DFT results

crystal, case, theory, remark, result
hcp Ru(0001) / D513 Cu2Al3(11-20) junction, "stack given from the bottom upwards, 11:2 matched surface cells, coherency strain up to 2%, azimuthal misorientation 1° between successive crystals' close-packed rows", DFT (PBEsol), the same calculation in r2SCAN missed its lab check; an idealized interface, adhesion work of Cu₂Al₃ atop Ru 4.00 J/m2
L12 Al3Sc(111) / Si-terminated fluorite CoSi2(111) junction, "stack given from the bottom upwards, 3:7 matched surface cells, coherency strain up to 0.3%, azimuthal misorientation 11° between successive crystals' close-packed rows", RPBE, the same calculation in r2SCAN missed its lab check; an idealized interface, adhesion work Wa of CoSi₂ on underlying Al₃Sc 1.85 J/m2
fcc Cu(111) / 7 atomic planes of Ta-terminated WC-type TaN(0001) / fcc Cu(111) junction, "written from the bottom layer up, lattice-matched with 4:3:4 surface cells, strains up to 0.4%, close-packed rows misoriented by 30° at the lower interface and 30° at the upper, upper lead a twin of the lower", RPBE, the same calculation in r2SCAN missed its lab check; an idealized interface, work of adhesion Wad of the interface between TaN and the top Cu layer 3.15 J/m2
coincidence interface of Si-terminated CoSi2(111) with Ti(0001), "7:12 interface supercell, azimuthal rotation 10.9°, misfit strain of -2.2% and -2.2% taken up by Ti", DFT (PBEsol), the same calculation in r2SCAN missed its lab check; an idealized interface; the partner has distorted; the interface was relaxed in a higher electronic state; its electronic or magnetic state is unsure, work of adhesion 4.35 J/m2
the fcc Cu(001) / fcc Rh(001) junction, "listed from the bottom up, matched at 10:9 surface cells, strained by up to 0.4%, each crystal's close-packed rows turned from the last one's by 18°", RPBE, the same calculation in r2SCAN missed its lab check; an idealized interface, Wa for Rh over Cu 2.52 J/m2
fcc Cu(111) / one sheet of 2H-MoS2 / fcc Cu(111) junction, "listed from the bottom up, matched at 19:12:19 surface cells, strained by up to 0.1%, each crystal's close-packed rows turned from the last one's by 7° then 7°, the two leads twinned, taking the sheet's zigzag rows", r2SCAN+rVV10, the same calculation in r2SCAN missed its lab check; an idealized interface, work of adhesion (between the 2H-MoS2 and the upper Cu) 1.05 J/m²
fcc Cu(111) / Al3-terminated C15 Al2Ca(111) junction, "stack given from the bottom upwards, 19:4 matched surface cells, coherency strain up to 1.2%, azimuthal misorientation 23° between successive crystals' close-packed rows", DFT (PBEsol), the same calculation in r2SCAN missed its lab check; an idealized interface; a layer is distorted or partly rebuilt, adhesion work of Al₂Ca atop Cu 2.66 J/m2
coincidence interface of Rh(111) with Ta-terminated WC-type TaN(0001), "16:13 heterointerface supercell, azimuthal angle 13.9°, misfit strain of 1.5% and 1.5% accommodated in TaN", DFT (PBEsol), the same calculation in r2SCAN missed its lab check; an idealized interface; its electronic or magnetic state is unsure, work of adhesion 5.98 J/m2